r2SCAN predicts that a (01-13)-oriented surface of Ta3Ga2C2 (space group P-3m1) has a WF of 3.9 eV.

r²SCAN+rVV10 predicts that MgIn2SnSb4 (space group P-42m) has a net spin moment of 0.0 μB per atom.

r2SCAN predicts that Ni2FeO4 (space group Fd-3m) has a calculated density of 5.73 g/cc, a formation energy with respect to competing phases of -10 meV per atom, a cohesive energy Ec of 4.98 eV/atom and a Fermi-level density of states of 0.37 per eV per atom.

r2SCAN gives KNa2Cu2AgP2 (space group C2/m) a theoretical band gap of 0.7 eV.

r2SCAN gives BeCN2 (space group P-3c1) a shear modulus of elasticity of 78 GPa and an elastic modulus (E) of 194 GPa.

HSE06 gives nickel(II) tellurite (NiTeO3) (space group Pnma) an enthalpy of formation of -1.1 eV/atom.

PBEsol predicts that a (112)-oriented surface of Ir4BeB2P (space group I4/mcm) has a WF of 5.1 eV.

r²SCAN+rVV10 predicts that Cu6WSiSe8 (space group F-43m) has a volume of 21 A^3/atom.